DFT results

r²SCAN gives CaFe2O4-type Ho$_{2}$BaO$_{4}$ a V/N of 15 A^3/atom.